Computed values

## a shorted capacitor of polar (Pca21) Hf0.5Zr0.5O2 (001) between Ti-ended TiN(111) electrodes, 8 cation planes thick, ordered alloy, rock-salt TiN strained to fit the film, abrupt single-domain model, polarization counted from cubic fluorite, with 1/6 O added for each outermost cation at its top interface, polarized toward the top interface
spin-polarized r2SCAN+rVV10 on geometries relaxed without spin results
remark: not checked against measurements; the reference film became distorted at an interface; includes any change in the interface's reconstruction
relative formation energy ΔEf (stoichiometric interface as zero, O₂ reservoir at 0 K, uncorrected): -5.52 eV per O added